Calculated properties

Sr2TcO4 (I4/mmm) by PBEsol -> enthalpy of formation -2.4 eV/atom